With r2SCAN, we obtain for TcLi2Cl6 [P-31m] a formation enthalpy of -1.4 eV per atom.
With r2SCAN, we obtain for Ni3La4Ca2N6 [I4mm] a bulk modulus K of 112 GPa.
With r2SCAN+rVV10, we obtain for Pt3P4 [Pca21] a formation enthalpy of -0.6 eV per atom.
Calculations on HfInYTe5 [P3] with r2SCAN+rVV10 yield an average volume per atom of 34 A^3/atom.